Computed values

## ordered KNa$_{0.5}$Li$_{0.5}$Te (P$\bar{4}$m2)
PBEsol results
Voigt–Reuss–Hill shear modulus: 10.36 GPa
polycrystalline Young's modulus (Hill): 26.37 GPa
elastic stiffness constant C$_{11}$: 35.76 GPa
elastic stiffness constant C$_{12}$: 8.46 GPa
elastic stiffness constant C$_{13}$: 14.16 GPa

## Rb$_{2}$MnI$_{4}$ (I4/mmm)
MACE-MPA-0 (machine-learned potential) results
Voigt–Reuss–Hill shear modulus: 8.03 GPa
polycrystalline Young's modulus (Hill): 20.41 GPa
highest Γ-point phonon frequency of the simulation cell: 140.2 cm^-1
VRH Poisson's ratio: 0.272
longitudinal sound speed in the polycrystalline material: 2.574 km/s
isotropic aggregate V$_{S}$: 1.441 km/s

## AlZr$_{3}$Ti$_{2}$ (P4/mmm)
EAM (force field) results
Voigt–Reuss–Hill shear modulus: 24.26 GPa
polycrystalline Young's modulus (Hill): 66.86 GPa
elastic stiffness constant C$_{11}$: 142.3 GPa
elastic stiffness constant C$_{12}$: 58.85 GPa
elastic stiffness constant C$_{13}$: 86.33 GPa
elastic stiffness constant C$_{33}$: 90.39 GPa

## Pd$_{5}$PtAg$_{2}$ (P2/m)
EAM (force field) results
Voigt–Reuss–Hill shear modulus: 46.51 GPa
polycrystalline Young's modulus (Hill): 127.6 GPa
highest Γ-point phonon frequency of the simulation cell: 212.1 cm^-1
enthalpy of mixing ΔH$_{mix}$ from the R$\bar{3}$m end members Pt$_{3}$Ag and Pd$_{3}$Ag: -4.745 meV atom⁻¹
VRH Poisson's ratio: 0.372
longitudinal sound speed in the polycrystalline material: 4.205 km/s

## Zr$_{4}$CoPd (P4/mmm)
MACE-MPA-0 (machine-learned potential) results
Voigt–Reuss–Hill shear modulus: 43.08 GPa
polycrystalline Young's modulus (Hill): 116.5 GPa
elastic stiffness constant C$_{11}$: 205.9 GPa
elastic stiffness constant C$_{12}$: 90.56 GPa
elastic stiffness constant C$_{13}$: 111.4 GPa
elastic stiffness constant C$_{33}$: 148.6 GPa

## Cs$_{3}$TaS$_{2}$Se$_{2}$ (Fmm2)
PET-OMAD-S (machine-learned potential) results
Voigt–Reuss–Hill shear modulus: 5.38 GPa
polycrystalline Young's modulus (Hill): 14.47 GPa
VRH Poisson's ratio: 0.345
longitudinal sound speed in the polycrystalline material: 2.260 km/s
isotropic aggregate V$_{S}$: 1.100 km/s
Debye temperature (elastic): 110.0 K

## TaWAl$_{2}$ (Pm)
PET-OMat-S (machine-learned potential) results
Voigt–Reuss–Hill shear modulus: 77.08 GPa
polycrystalline Young's modulus (Hill): 201.5 GPa
VRH Poisson's ratio: 0.307
longitudinal sound speed in the polycrystalline material: 5.063 km/s
isotropic aggregate V$_{S}$: 2.672 km/s
Debye temperature (elastic): 352.2 K

## TaZr$_{2}$TiN$_{4}$ (Pmm2)
PET-OMat-S (machine-learned potential) results
Voigt–Reuss–Hill shear modulus: 120.8 GPa
polycrystalline Young's modulus (Hill): 314.8 GPa
VRH Poisson's ratio: 0.303
longitudinal sound speed in the polycrystalline material: 7.018 km/s
isotropic aggregate V$_{S}$: 3.730 km/s
Debye temperature (elastic): 555.1 K